First-principles data

CaScZnGa (space group F-43m) by PET-OMat-S (machine-learned potential) -> frequency of the lowest Γ-point optical mode (negative values denote imaginary frequencies) 100.1 cm-1
HgZn4Te5 (space group I-4m2) by PBEsol -> frequency of the lowest Γ-point optical mode (negative values denote imaginary frequencies) 24.77 cm-1
CaAgF3 (space group R3c) by SevenNet-l3i5 (machine-learned potential) -> frequency of the lowest Γ-point optical mode (negative values denote imaginary frequencies) 50.07 cm-1
NbMoO4 (space group I-4m2) by PBEsol -> frequency of the lowest Γ-point optical mode (negative values denote imaginary frequencies) 152.9 cm-1